amorphous HfO2 with 6.7 OH per 100 Å² of surface, reaction O-H* + Ru(EtCp)2 → O-Ru(EtCp)* + EtCpH (Ru(EtCp)2 = bis(ethylcyclopentadienyl)ruthenium) at a full inhibitor layer of trimethoxy(propyl)silane (bound by Si(nPr)(OMe)3 + H* → SiC5H13O2* + CH4O; 2.5 per nm²), 1.19 nm² supercell / optB88-vdW//r2SCAN+rVV10 (remark: not checked against measurements; from a constrained structure, not a true saddle; one patch of a glass that a learned potential made) / saddle-point energy relative to the isolated reactants: 3.47 eV / activation energy Ea referenced to the adsorbed state: 4.44 eV / increase in TS energy caused by the inhibitor, relative to the uninhibited surface, each at its best site: 3.07 eV
gas-phase reaction InMe2(OiPr) + NH3 → InMe2(NH2) + iPrOH / CCSD(T)//PBE0-D3(BJ) (remark: not checked against measurements; the saddle lies below the separated products; the reactants first form a complex; the barrier from the reactants' complex may be much higher) / single-step enthalpy of the transition state relative to separated reactants at 298 K: -31.6 kJ/mol